Calculated properties

When PdSrTeO6 (P312) is calculated with AMSET without the carriers' screening of phonons (r2SCAN's bands fitted to HSE06's, with spin-orbit coupling), the ratio of POP to total scattering rate for electrons in the pristine crystal at T = 600 K is 94 %, the n-type power factor anisotropy at 600 K (AMSET, best-axis peak over worst-axis value at the same doping) is 4.5, the maximum n-type power factor along the best axis at 600 K (AMSET) is 3.4 μW/(cm K²), the AMSET n-type conductivity at 600 K for n = 10¹⁹ cm⁻³ is 1 S/cm and the AMSET-calculated mobility at 600 K for an electron concentration of 10¹⁹ cm⁻³ is 1 cm²/(V s).
We ran AMSET without the carriers' screening of phonons (r2SCAN's bands fitted to HSE06's, with spin-orbit coupling) on ordered Mg0.25Hg0.25Cd0.5Te (I-42m) and found that its ratio of POP to total scattering rate for electrons in the pristine crystal at T = 600 K is 97 %, its n-type power factor anisotropy at 600 K (AMSET, best-axis peak over worst-axis value at the same doping) is 1.1, its maximum n-type power factor along the best axis at 600 K (AMSET) is 3.6 μW/(cm K²), its AMSET n-type conductivity at 600 K for n = 10¹⁹ cm⁻³ is 182 S/cm and its AMSET-calculated mobility at 600 K for an electron concentration of 10¹⁹ cm⁻³ is 113 cm²/(V s).
When InY3Se6 (R3) is calculated with AMSET without the carriers' screening of phonons (r2SCAN's bands fitted to HSE06's, with spin-orbit coupling), the ratio of POP to total scattering rate for electrons in the pristine crystal at T = 600 K is 98 %, the n-type power factor anisotropy at 600 K (AMSET, best-axis peak over worst-axis value at the same doping) is 2.8, the maximum n-type power factor along the best axis at 600 K (AMSET) is 7.7 μW/(cm K²), the AMSET n-type conductivity at 600 K for n = 10¹⁹ cm⁻³ is 5 S/cm and the AMSET-calculated mobility at 600 K for an electron concentration of 10¹⁹ cm⁻³ is 3 cm²/(V s).
When Ag2CdGeS4 (Pna21) is calculated with AMSET without the carriers' screening of phonons (r2SCAN's bands fitted to HSE06's, with spin-orbit coupling), the ratio of POP to total scattering rate for electrons in the pristine crystal at T = 600 K is 93 %, the n-type power factor anisotropy at 600 K (AMSET, best-axis peak over worst-axis value at the same doping) is 1.1, the maximum n-type power factor along the best axis at 600 K (AMSET) is 4.0 μW/(cm K²), the AMSET n-type conductivity at 600 K for n = 10¹⁹ cm⁻³ is 101 S/cm and the AMSET-calculated mobility at 600 K for an electron concentration of 10¹⁹ cm⁻³ is 63 cm²/(V s).
When Sb2S3 (Pnma) is calculated with AMSET without the carriers' screening of phonons (r2SCAN's bands fitted to HSE06's, with spin-orbit coupling), the ratio of POP to total scattering rate for electrons in the pristine crystal at T = 600 K is 95 %, the n-type power factor anisotropy at 600 K (AMSET, best-axis peak over worst-axis value at the same doping) is 25.4, the maximum n-type power factor along the best axis at 600 K (AMSET) is 20.3 μW/(cm K²), the AMSET n-type conductivity at 600 K for n = 10¹⁹ cm⁻³ is 17 S/cm and the AMSET-calculated mobility at 600 K for an electron concentration of 10¹⁹ cm⁻³ is 11 cm²/(V s).
When PS2 (P21) is calculated with AMSET without the carriers' screening of phonons (r2SCAN's bands fitted to HSE06's, with spin-orbit coupling), the ratio of POP to total scattering rate for electrons in the pristine crystal at T = 600 K is 88 %, the n-type power factor anisotropy at 600 K (AMSET, best-axis peak over worst-axis value at the same doping) is 22.6, the maximum n-type power factor along the best axis at 600 K (AMSET) is 24.8 μW/(cm K²), the AMSET n-type conductivity at 600 K for n = 10¹⁹ cm⁻³ is 13 S/cm and the AMSET-calculated mobility at 600 K for an electron concentration of 10¹⁹ cm⁻³ is 8 cm²/(V s).
We ran AMSET without the carriers' screening of phonons (r2SCAN's bands fitted to HSE06's, with spin-orbit coupling) on Ag2MgSnS4 (P-42m) and found that its ratio of POP to total scattering rate for electrons in the pristine crystal at T = 600 K is 93 %, its n-type power factor anisotropy at 600 K (AMSET, best-axis peak over worst-axis value at the same doping) is 1.1, its maximum n-type power factor along the best axis at 600 K (AMSET) is 6.6 μW/(cm K²), its AMSET n-type conductivity at 600 K for n = 10¹⁹ cm⁻³ is 82 S/cm and its AMSET-calculated mobility at 600 K for an electron concentration of 10¹⁹ cm⁻³ is 51 cm²/(V s).
We ran AMSET without the carriers' screening of phonons (r2SCAN's bands fitted to HSE06's, with spin-orbit coupling) on Hg2MgS3 (Imm2) and found that its ratio of POP to total scattering rate for electrons in the pristine crystal at T = 600 K is 96 %, its n-type power factor anisotropy at 600 K (AMSET, best-axis peak over worst-axis value at the same doping) is 1.1, its maximum n-type power factor along the best axis at 600 K (AMSET) is 2.9 μW/(cm K²), its AMSET n-type conductivity at 600 K for n = 10¹⁹ cm⁻³ is 86 S/cm and its AMSET-calculated mobility at 600 K for an electron concentration of 10¹⁹ cm⁻³ is 54 cm²/(V s).
When ordered Mg0.25Cd0.75Se (P-43m) is calculated with AMSET without the carriers' screening of phonons (r2SCAN's bands fitted to HSE06's, with spin-orbit coupling), the ratio of POP to total scattering rate for electrons in the pristine crystal at T = 600 K is 96 %, the n-type power factor anisotropy at 600 K (AMSET, best-axis peak over worst-axis value at the same doping) is 1.0, the maximum n-type power factor along the best axis at 600 K (AMSET) is 3.5 μW/(cm K²), the AMSET n-type conductivity at 600 K for n = 10¹⁹ cm⁻³ is 130 S/cm and the AMSET-calculated mobility at 600 K for an electron concentration of 10¹⁹ cm⁻³ is 81 cm²/(V s).
We ran AMSET without the carriers' screening of phonons (r2SCAN's bands fitted to HSE06's, with spin-orbit coupling) on Cs2Sb4S7 (C2/c) and found that its ratio of POP to total scattering rate for electrons in the pristine crystal at T = 600 K is 91 %, its n-type power factor anisotropy at 600 K (AMSET, best-axis peak over worst-axis value at the same doping) is 93.7, its maximum n-type power factor along the best axis at 600 K (AMSET) is 5.5 μW/(cm K²), its AMSET n-type conductivity at 600 K for n = 10¹⁹ cm⁻³ is 6 S/cm and its AMSET-calculated mobility at 600 K for an electron concentration of 10¹⁹ cm⁻³ is 4 cm²/(V s).
We ran AMSET without the carriers' screening of phonons (r2SCAN's bands fitted to HSE06's, with spin-orbit coupling) on chalcopyrite GaLiTe2 and found that its ratio of POP to total scattering rate for electrons in the pristine crystal at T = 600 K is 89 %, its n-type power factor anisotropy at 600 K (AMSET, best-axis peak over worst-axis value at the same doping) is 1.7, its maximum n-type power factor along the best axis at 600 K (AMSET) is 17.6 μW/(cm K²), its AMSET n-type conductivity at 600 K for n = 10¹⁹ cm⁻³ is 18 S/cm and its AMSET-calculated mobility at 600 K for an electron concentration of 10¹⁹ cm⁻³ is 11 cm²/(V s).
When InSb3Se6 (R3m) is calculated with AMSET without the carriers' screening of phonons (r2SCAN's bands fitted to HSE06's, with spin-orbit coupling), the ratio of POP to total scattering rate for electrons in the pristine crystal at T = 600 K is 92 %, the n-type power factor anisotropy at 600 K (AMSET, best-axis peak over worst-axis value at the same doping) is 1.0, the maximum n-type power factor along the best axis at 600 K (AMSET) is 13.1 μW/(cm K²), the AMSET n-type conductivity at 600 K for n = 10¹⁹ cm⁻³ is 137 S/cm and the AMSET-calculated mobility at 600 K for an electron concentration of 10¹⁹ cm⁻³ is 85 cm²/(V s).
When MgAs2 (I4122) is calculated with AMSET without the carriers' screening of phonons (r2SCAN's bands fitted to HSE06's, with spin-orbit coupling), the ratio of POP to total scattering rate for electrons in the pristine crystal at T = 600 K is 99 %, the n-type power factor anisotropy at 600 K (AMSET, best-axis peak over worst-axis value at the same doping) is 1.8, the maximum n-type power factor along the best axis at 600 K (AMSET) is 10.6 μW/(cm K²), the AMSET n-type conductivity at 600 K for n = 10¹⁹ cm⁻³ is 213 S/cm and the AMSET-calculated mobility at 600 K for an electron concentration of 10¹⁹ cm⁻³ is 133 cm²/(V s).
We ran AMSET without the carriers' screening of phonons (r2SCAN's bands fitted to HSE06's, with spin-orbit coupling) on Ga4HgAs4Se (R3m) and found that its ratio of POP to total scattering rate for electrons in the pristine crystal at T = 600 K is 95 %, its n-type power factor anisotropy at 600 K (AMSET, best-axis peak over worst-axis value at the same doping) is 1.2, its maximum n-type power factor along the best axis at 600 K (AMSET) is 8.1 μW/(cm K²), its AMSET n-type conductivity at 600 K for n = 10¹⁹ cm⁻³ is 775 S/cm and its AMSET-calculated mobility at 600 K for an electron concentration of 10¹⁹ cm⁻³ is 484 cm²/(V s).
We ran AMSET without the carriers' screening of phonons (r2SCAN's bands fitted to HSE06's, with spin-orbit coupling) on ordered MgGe0.5Si0.5N2 (Pmn21) and found that its ratio of POP to total scattering rate for electrons in the pristine crystal at T = 600 K is 85 %, its n-type power factor anisotropy at 600 K (AMSET, best-axis peak over worst-axis value at the same doping) is 1.8, its maximum n-type power factor along the best axis at 600 K (AMSET) is 4.1 μW/(cm K²), its AMSET n-type conductivity at 600 K for n = 10¹⁹ cm⁻³ is 67 S/cm and its AMSET-calculated mobility at 600 K for an electron concentration of 10¹⁹ cm⁻³ is 42 cm²/(V s).
When FeWSi (F-43m) is calculated with AMSET without the carriers' screening of phonons (r2SCAN's bands fitted to HSE06's, with spin-orbit coupling), the ratio of POP to total scattering rate for electrons in the pristine crystal at T = 600 K is 98 %, the n-type power factor anisotropy at 600 K (AMSET, best-axis peak over worst-axis value at the same doping) is 1.0, the maximum n-type power factor along the best axis at 600 K (AMSET) is 52.3 μW/(cm K²), the AMSET n-type conductivity at 600 K for n = 10¹⁹ cm⁻³ is 587 S/cm and the AMSET-calculated mobility at 600 K for an electron concentration of 10¹⁹ cm⁻³ is 366 cm²/(V s).